First-principles data

MnFr$_2$I$_2$Cl$_4$ (I4/mmm, no. 139) by PBEsol+U (remark: doubtful: it includes the strain energy of another functional's geometry) -> formation energy referenced to the Fm$\bar{3}$m phases of Fr$_2$MnCl$_6$ and Fr$_2$MnI$_6$ -5.794 meV per atom